{"compound": "amorphous InGaZnO4 of low density (5.53 g/cm³)", "system": "O atom (of a hydroxyl; neighbours Ga at 1.92 Å (which has 5 O), Zn at 2.09 Å (4 O), Zn at 2.13 Å (4 O); H at 0.979 Å; 0.98 Å from the defect) at interstitial H (charge +1; as a hydroxyl; nearest metals Zn at 2.4 Å, Zn at 2.4 Å, Zn at 2.4 Å, Ga at 2.4 Å and In at 2.7 Å)", "method": "DFT (r2SCAN)", "remark": "not checked against measurements; a learned potential made the glass; without the cell's charged background, about 0.2 eV higher per unit of positive charge; with the core hole its sign may differ", "initial-state O 1s core-level binding energy shift relative to the O average in the defect-free film [eV]": 1.08, "defect-induced initial-state shift in the O 1s binding energy of the same atom [eV]": 1.56}